CsNi4As2 [Cmmm, No. 65] | r2SCAN | shear modulus: 32 GPa | Young's modulus: 82 GPa
Rb2HfF6 [C2/m] | r2SCAN | magnetization M: 0.0 Bohr magnetons per atom